DFT results

formula; system; functional; remark; quadrupole coupling C_Q of ¹¹⁵In [MHz]
InGaZnO4 quenched into the amorphous state at 270 K ps⁻¹; In atom (bonded to 5 O at 2.06 to 2.22 Å), quenched structure 2, no defects; HSE06 on r²SCAN geometries; "such values missed their lab check, which had only other elements; a learned potential made the glass"; 269